When ZnIr5NiLi3 (Cm, No. 8) is calculated with r²SCAN, the D_calc is 13.94 g/cm3, the energy relative to the most stable decomposition products is 38 meV atom⁻¹, the crystal binding energy relative to isolated atoms is 4.85 eV per atom and the Fermi-level density of states is 0.55 per eV per atom. We ran a fit to the RPA's screening (on r2SCAN's bands) on GaZnGeN3 (Cm, No. 8) and found that its screening wave vector is 1.43 Å⁻¹.